Simulation summary

crystal & case & functional & remark & energy relative to the polar orthorhombic Pca2_1 film [meV per formula unit] \\
\hline
antipolar orthorhombic (Pbca) ZrO2 with La on 6.25% of the cation sites and compensating vacancies on 1.56% of the O sites & clamped to the polar phase's (111) plane at 0% biaxial strain, in its own lowest orientation, one quasi-random Zr30La2O63 cell & PBEsol & not checked against measurements & -4.4 \\
Pca2₁ HfO$_{2}$ with 6.25% Y on cation sites, compensated by vacancies on 1.56% of O sites & epitaxially strained to the (001) plane of the polar phase at +2% biaxial strain, in its own lowest-energy orientation, single Hf$_{30}$Y$_{2}$O$_{63}$ SQS & PBEsol & not checked against measurements & -14.4 \\
Pca2₁ HfO$_{2}$ with 6.25% In on cation sites, compensated by vacancies on 1.56% of O sites & epitaxially strained to the (111) plane of the polar phase at -2% biaxial strain, in its own lowest-energy orientation, single Hf$_{30}$In$_{2}$O$_{63}$ SQS & LDA & not checked against measurements & -0.2 \\
tetragonal (P42/nmc) ZrO2 with Gd on 12.5% of the cation sites and compensating vacancies on 3.12% of the O sites & clamped to the polar phase's (001) plane at +2% biaxial strain, in its own lowest orientation, one quasi-random Zr28Gd4O62 cell & HSE06 on r²SCAN+rVV10 geometries & the same calculation in r2SCAN+rVV10 missed its lab check; a more distorted form of the stress-free polar phase is lower; the tetragonal cell is distorted, and is tetragonal only on average & -31.3 \\
antipolar Pbca-HfO$_{2}$ with 6.25% of the host cations replaced by erbium and 1.56% of the oxygen sites left vacant to compensate & epitaxially strained to the (111) plane of the polar phase at 0% biaxial strain, in its own lowest-energy orientation, single Hf$_{30}$Er$_{2}$O$_{63}$ SQS & LDA & not checked against measurements & -10.4 \\
P42/nmc-phase ZrO$_{2}$ whose cation sites are 12.5% Y and whose O sites are 3.12% vacant, the vacancies compensating the dopant & epitaxially strained to the (001) plane of the polar phase at +2% biaxial strain, in its own lowest-energy orientation, single Zr$_{28}$Y$_{4}$O$_{62}$ SQS & HSE06 on r²SCAN+rVV10 geometries & the same calculation in r2SCAN+rVV10 missed its lab check; a more distorted form of the stress-free polar phase is lower; the tetragonal cell is distorted, and is tetragonal only on average & -18.4 \\
P42/nmc-phase Hf$_{0.5}$Zr$_{0.5}$O$_{2}$ whose cation sites are 3.12% Sr and whose O sites are 1.56% vacant, the vacancies compensating the dopant & epitaxially strained to the (111) plane of the polar phase at 0% biaxial strain, in its own lowest-energy orientation, single Zr$_{16}$Hf$_{15}$SrO$_{63}$ SQS & r2SCAN & the same calculation in r2SCAN+rVV10 missed its lab check; the tetragonal cell has distorted in this method & 38.5 \\
tetragonal (P42/nmc) Hf0.5Zr0.5O2 with Ce on 12.5% of the cation sites & clamped to the polar phase's (001) plane at 0% biaxial strain, in its own lowest orientation, one quasi-random Hf14Zr14Ce4O64 cell & PBEsol & the same calculation in r2SCAN+rVV10 missed its lab check & 32.1 \\
antipolar Pbca-HfO$_{2}$ with 12.5% of the host cations replaced by yttrium and 3.12% of the oxygen sites left vacant to compensate & epitaxially strained to the (001) plane of the polar phase at 0% biaxial strain, in its own lowest-energy orientation, single Hf$_{28}$Y$_{4}$O$_{62}$ SQS & HSE06 on r²SCAN+rVV10 geometries & not checked against measurements & -1.7 \\
P42/nmc-phase Hf$_{0.5}$Zr$_{0.5}$O$_{2}$ whose cation sites are 6.25% Sr and whose O sites are 3.12% vacant, the vacancies compensating the dopant & epitaxially strained to the (001) plane of the polar phase at -2% biaxial strain, in its own lowest-energy orientation, single Hf$_{15}$Zr$_{15}$Sr$_{2}$O$_{62}$ SQS & r2SCAN & the same calculation in r2SCAN+rVV10 missed its lab check; the tetragonal cell is distorted, and is tetragonal only on average & -17.9 \\
non-polar orthorhombic (Pbcn) HfO2 with Nd on 6.25% of the cation sites and compensating vacancies on 1.56% of the O sites & clamped to the polar phase's (111) plane at +2% biaxial strain, in its own lowest orientation, one quasi-random Hf30Nd2O63 cell & r2SCAN & not checked against measurements & 25.0 \\
Pca2₁ HfO$_{2}$ with 12.5% Sc on cation sites, compensated by vacancies on 3.12% of O sites & epitaxially strained to the (111) plane of the polar phase at +2% biaxial strain, in its own lowest-energy orientation, single Hf$_{28}$Sc$_{4}$O$_{62}$ SQS & PBEsol & not checked against measurements & 0.0 \\